DFT results

r2SCAN+SOC run on YAu2Ge2 (I4/mmm) finished: density of states within about 0.2 eV of the Fermi level = 0.249 states/eV per atom
PBEsol run on tetragonal intermetallic HfMnRu2 (P4/mmm) finished: density of states within about 0.2 eV of the Fermi level = 0.521 states/eV per atom, mean Fermi velocity = 4.381 10⁵ m/s, spin polarisation near the Fermi level = 53.38 %, shear modulus (Hill average) = 108.5 GPa, Young's modulus (Hill average) = 278.8 GPa, elastic constant C11 = 366.8 GPa